DFT results

- A15 Mo3Sn (space group Pm-3n), Lu substituting for Sn, 1 in 8: r²SCAN energy of substitution 1.13 eV
- Ge₇Si₅C₂ (space group R3m, no. 160), Ga_Ge defect (site 7 of 7), 1 in 21: GGA-PBEsol energy of substitution 0.21 eV
- Sr₄SnO₆ (space group R3̄c, no. 167), In_Sn defect, 1 in 4: HSE06 (remark: doubtful: it includes the strain energy of another functional's geometry) energy of substitution 3.02 eV
- Fe₂Bi₅O₁₂ (space group P1̄, no. 2), Se_O defect (site 3 of 4), 1 in 24: MS1 (remark: not the ground state; doubtful: it includes the strain energy of another functional's geometry) energy of substitution 3.60 eV